First-principles data

According to r²SCAN on r²SCAN+rVV10 geometries, one CH4 molecule in BPSG (Si28B6P4O75 model, Si:B:P = 14:3:2) (remark: not checked against measurements; the glass is a bond-switching model; in some cells counted from a lower form of the glass, or the gas only turns or shifts at the saddle) has an energy barrier for permeation from the gas phase to the highest saddle point on the most favourable path through the glass, median across 5 simulation cells of 1.55 eV and an energy barrier for diffusion along the easiest path through the glass (highest point minus lowest-energy site, median of 5 supercells) of 1.50 eV.
According to rev-vdW-DF2 on r²SCAN+rVV10 geometries, one HF molecule in hydrogen-free a-SiOC containing 9 at.% carbon (Si42C10O64 cell) (at the bottleneck of one simulation cell, within a ring of 9 Si and 9 O, centered 2.42 Å from the nearest atom of the unperturbed glass, shortest contact H···O 1.57 Å) (remark: not checked against measurements; the glass is a bond-switching model; for the intact gas, which may also react with the glass) has an activation energy for permeation, from the gas phase to the top of the easiest path through the glass of -0.10 eV and an activation energy for diffusion, from the most stable site to the top of the easiest path through the glass of 0.43 eV.
At the r²SCAN on r²SCAN+rVV10 geometries level, one H2O molecule in amorphous SiO2 (at one cell's bottleneck, centred 1.96 Å from the nearest atom of the undisturbed glass, closest contact O to Si 2.01 Å) (remark: the same calculation in r2SCAN+rVV10 missed its lab check on average over such films; a learned potential made the glass; what the saddle joins is unconfirmed; the barrier is only a lower bound for its path) shows an activation energy for permeation, from the gas phase to the top of the easiest path through the glass of 0.31 eV and an activation energy for diffusion, from the most stable site to the top of the easiest path through the glass of 0.61 eV.
According to r²SCAN on r²SCAN+rVV10 geometries, one Kr atom in amorphous Si4O5N2 network (closest guest–host pair Kr···O at 2.56 Å, in one cell's bottleneck, bounded by a ring of 7 Si, 3 N and 4 O and centred 2.1 Å from the nearest atom of the glass without the guest) (remark: not checked against measurements; a learned potential made the glass) has an activation energy for permeation, from the gas phase to the top of the easiest path through the glass of 3.83 eV and an activation energy for diffusion, from the most stable site to the top of the easiest path through the glass of 3.39 eV.
According to PBE0-D3(BJ) on r²SCAN+rVV10 geometries, one N2 molecule in amorphous SiO2 with one OH group to six Si (modelled as Si36O75H6) (at one cell's bottleneck, in a ring of 7 Si and 7 O atoms, centred 2.06 Å from the nearest atom of the undisturbed glass, closest contact N to H 2.26 Å) (remark: not checked against measurements; the glass is a bond-switching model) has an activation energy for permeation, from the gas phase to the top of the easiest path through the glass of 1.59 eV and an activation energy for diffusion, from the most stable site to the top of the easiest path through the glass of 1.88 eV.
At the rev-vdW-DF2 on r²SCAN+rVV10 geometries level, one N2 molecule in hydrogenated amorphous silicon, with 10% H (modelled as H12Si108) (remark: not checked against measurements; a learned potential made the glass; for the intact gas, which may also react with the glass; may be too low, as a cell with no path isn't counted; in some cells the gas is partly an ion, which semilocal DFT favours) shows an energy barrier for permeation from the gas phase to the highest saddle point on the most favourable path through the glass, median across 3 simulation cells of 2.38 eV and an energy barrier for diffusion along the easiest path through the glass (highest point minus lowest-energy site, median of 3 supercells) of 2.02 eV.
At the rev-vdW-DF2 on r²SCAN+rVV10 geometries level, one CH4 molecule in Si40O40N18C10H14 model of amorphous SiOCN with 11 at.% hydrogen (closest guest–host pair H···O at 1.96 Å, in one cell's bottleneck, bounded by a ring of 7 Si, 2 N and 5 O and centred 1.83 Å from the nearest atom of the glass without the guest) (remark: not checked against measurements; the glass is a bond-switching model) shows an activation energy for permeation, from the gas phase to the top of the easiest path through the glass of 3.11 eV and an activation energy for diffusion, from the most stable site to the top of the easiest path through the glass of 3.50 eV.
According to rev-vdW-DF2 on r²SCAN+rVV10 geometries, one HCl molecule in amorphous carbon-doped silicon oxide (SiCOH) with a methyl/Si molar ratio of two thirds (represented by Si27C18O45H54) (single-cell bottleneck, center-to-nearest-atom distance 1.64 Å in the pristine glass, closest approach 1.78 Å between H and O) (remark: not checked against measurements; the glass is a bond-switching model; what the saddle joins is unconfirmed; one of the path's saddles is unconfirmed, so the barrier may be too low; a lower path may be missing; the top is approximate, as no saddle converged) has an activation energy for permeation, from the gas phase to the top of the easiest path through the glass of 0.17 eV and an activation energy for diffusion, from the most stable site to the top of the easiest path through the glass of 0.69 eV.
According to rev-vdW-DF2 on r²SCAN+rVV10 geometries, one HCl molecule in Si32P4O74 supercell representing PSG with Si/P = 8 (remark: not checked against measurements; the glass is a bond-switching model; for the intact gas, which may also react with the glass; in some cells a lower path may be missing) has an energy barrier for permeation from the gas phase to the highest saddle point on the most favourable path through the glass, median across 5 simulation cells of 1.22 eV and an energy barrier for diffusion along the easiest path through the glass (highest point minus lowest-energy site, median of 5 supercells) of 1.64 eV.
According to r²SCAN+rVV10, one HF molecule in SiN:H (amorphous, H content 20 at.%, model Si44N62H26) (at the bottleneck of one simulation cell, within a ring of 9 Si and 9 N, centered 1.58 Å from the nearest atom of the unperturbed glass, shortest contact H···N 1.40 Å) (remark: not checked against measurements; the glass is a bond-switching model; for the intact gas, which may also react with the glass) has an activation energy for permeation, from the gas phase to the top of the easiest path through the glass of -0.10 eV, an activation energy for diffusion, from the most stable site to the top of the easiest path through the glass of 0.60 eV and a zero-point contribution to the permeation barrier of 0.04 eV.
At the PBE0-D3(BJ) on r²SCAN+rVV10 geometries level, one H2O molecule in Si40O70 model of amorphous SiOₓ with x = 1.75 (at the bottleneck of one simulation cell, within a ring of 7 Si and 5 O, centered 1.97 Å from the nearest atom of the unperturbed glass, shortest contact H···O 2.16 Å) (remark: not checked against measurements; the glass is a bond-switching model) shows an activation energy for permeation, from the gas phase to the top of the easiest path through the glass of 0.67 eV and an activation energy for diffusion, from the most stable site to the top of the easiest path through the glass of 1.25 eV.
According to r²SCAN+rVV10, one H2 molecule in amorphous HfSiO4 (at one cell's bottleneck, in a ring of 4 Hf, 2 Si and 6 O atoms, centred 2 Å from the nearest atom of the undisturbed glass, closest contact H to O 2.10 Å) (remark: not checked against measurements; a learned potential made the glass) has an activation energy for permeation, from the gas phase to the top of the easiest path through the glass of 0.41 eV, an activation energy for diffusion, from the most stable site to the top of the easiest path through the glass of 0.62 eV and a zero-point contribution to the permeation barrier of 0.12 eV.